First-principles data

With DFT-PBEsol, we obtain for Co2ZrSnH6 (cobalt zirconium tin hydride) [Amm2, No. 38] (+1.6% (001) biaxial strain) a net magnetization of 0.04 μB/atom.
Calculations on intermetallic MnFePtNi [Pmm2, No. 25] with DFT (LDA) yield a net magnetization of 0.00 μB/atom.
Calculations on BaPbV2Se6 (barium lead vanadium selenide) [P-6m2, No. 187] (6 GPa) with LAK yield a net magnetization of 0.20 μB/atom.
Calculations on intermetallic Ru2Ir5Co5 [P3m1, No. 156] (-2.25% (0001) biaxial strain) with DFT-r2SCAN yield a net magnetization of 0.87 μB/atom.
With DFT-r2SCAN, we obtain for intermetallic Co2AgCu [Cm, No. 8] a net magnetization of 0.90 μB/atom.
Calculations on intermetallic PrAlSn [I41md, No. 109] (-3% (001) biaxial strain) with DFT-PBE yield a net magnetization of 0.82 μB/atom.
Calculations on Mn5Fe5B4Si2 [Cm, No. 8] (-3% (001) biaxial strain) with DFT-PBEsol yield a net magnetization of 0.89 μB/atom.
With DFT-PBE, we obtain for KLaRu2O6 (potassium lanthanum ruthenium oxide) [P4/mmm, No. 123] (uniaxial strain ∥ [001]: +2.4%) (remark: doubtful) a net magnetization of 0.25 μB/atom.